Crystal; System; Theory; Remark; E_form (EF at midgap) [eV]; Defect charge state q (EF at midgap) [e]
stibnite S3Sb2; substitutional Li on the Sb site, 4c site, 6 sulfur neighbours, average distance 2.84 Å, chemical potentials fixed at the pure-element values; rev-vdW-DF2 with HSE06 band edges; "a lower state may be missing; not checked against measurements"; -1.37; -2